Simulation summary

rhombohedral Hf$_2$CN(11$\bar{2}$0) in R$\bar{3}$m, No. 166, 6.4 Å thick film by PBEsol => surface energy 3.53 J/m²
InGaAl2N4 in I-4, (100) surface, 11.5 Å film by HSE06@PBE => ionization potential 5.47 eV
trigonal ordered Sc$_{0.5}$Ga$_{0.5}$N in P3m1, No. 156, neutral Ga antisite on the Sc site (Ga$_{Sc}$), 36 atoms per supercell by r²SCAN => mean outward shift of the defect site's first shell of neighbours -0.110 Å, largest shift of a host atom 0.118 Å
Sb2SSeTe in P21/m, monoclinic, freestanding sheet, 2-layer slab by PBE+D3(BJ) => cleavage energy 0.38 J/m²
beta-TaNO in P2$_1$/c, No. 14 by PBEsol => shortest distance between two atoms 2.009 Å
TiPdSi2 in P21/m by PBEsol => density of states within about 0.2 eV of the Fermi level 0.334 states/eV per atom
orthorhombic Y$_2$CN$_3$Br in Cmmm, No. 65, Ge on the N site (Ge$_{N}$) (next to 4 Y), on 1 of 12 sublattice sites by PBE => net spin moment of the cell 0.999 μB, largest spin moment on one atom 0.196 μB
tetragonal cadmium dichloride in P$\bar{4}$m2, No. 115, 2D sheet, layer count 1 by PBE+D3(BJ) => cleavage energy 0.18 J/m²
tetragonal Ga$_3$As$_2$P(100) in I$\bar{4}$m2, No. 119, 6.0 Å thick film by LDA => electron affinity 5.10 eV
hexagonal ordered Ta$_{0.5}$Nb$_{0.5}$C(11$\bar{2}$0) in P$\bar{6}$m2, No. 187, 9.1 Å thick film by PBE (remark: doubtful: it includes the strain energy of another functional's geometry) => surface energy 2.49 J/m²
tetragonal Co$_2$NiCu(100) in I4/mmm, No. 139, 6.9 Å thick film by PBEsol => net magnetic moment 1.04 μB per atom
rhombohedral ordered CdGe$_{0.5}$Si$_{0.5}$O$_3$ in R3, No. 146, Sb on the Si site (Sb$_{Si}$), on 1 of 4 sublattice sites by PBEsol => calculated widest gap near the Fermi level 1.534 eV, calculated gap between filled and empty levels 0.000 eV
TiAl4 in C2/m, (001) surface, 10.2 Å film by PBE => surface energy 1.25 J/m²
Bi2SSeTe in R3m, rhombohedral, freestanding sheet, 2-layer slab by PBE+D3(BJ) => calculated band gap 0.50 eV
orthorhombic V$_3$B$_4$ in Immm, No. 71 by PBEsol => density of states within about 0.2 eV of the Fermi level 0.409 states/eV per atom
3R-molybdenum(IV) selenide in R3m, No. 160, 2D sheet, layer count 1 by SCAN => electron affinity 4.03 eV